First-principles data

TbFeAl (Amm2); r²SCAN; shear modulus G: 52 GPa; Young's modulus: 129 GPa
Ga2Te2Se (Cc); r2SCAN+rVV10; shear modulus G: 20 GPa; Young's modulus: 49 GPa